Simulation summary

Compound  Symmetry  Theory  Remark  Energy of mixing from NaScF4 and LiScF4 in the R-3m structure [meV/atom]
NaLiSc2F8  P2/m  DFT-PBE  doubtful: the cell and its end members may not have kept one structure  1.151